DFT results

| Formula | Symmetry | Method | Bulk modulus [GPa] |
|---|---|---|---|
| trigonal IrNi3Se8 | #164 | rVV10 | 60 |